Simulation summary

Compound & Symmetry & Functional & Remark & Energy of formation [eV/atom] \\
\hline
orthorhombic AlGaAsSb & No. 25 & optB88-vdW & - & -0.32 \\
rhombohedral YNaSe$_{2}$ & No. 166 & MACE-MPA-0+D3(BJ) (machine-learned potential) & - & -1.78 \\
tetragonal ZrTiSr$_{2}$O$_{6}$ & No. 123 & MACE-MPA-0 (machine-learned potential) & - & -3.30 \\
trigonal ordered Bi$_{2}$Se$_{0.75}$S$_{0.25}$ & No. 156 & MACE-MPA-0 (machine-learned potential) & doubtful: it includes the strain energy of another functional's geometry & -0.17 \\
hexagonal AlInCu$_{2}$Co$_{2}$ & No. 187 & PET-OMat-S (machine-learned potential) & - & 0.04 \\
rhombohedral AgLiCl$_{3}$ & No. 161 & PBE+D4 & - & -1.04 \\
orthorhombic SnMoS$_{4}$ & No. 65 & MACE-MPA-0 (machine-learned potential) & - & -0.27 \\
hexagonal ScBN$_{2}$ & No. 187 & MACE-MPA-0 (machine-learned potential) & doubtful: it includes the strain energy of another functional's geometry & -0.13 \\